First-principles data

crystal, space group, method, remark, hole effective mass (harmonic mean over directions) [m_0]
Pb3Hg4STe6, R3m, r²SCAN, doubtful: the gap is so narrow that the bands may be inverted, 0.126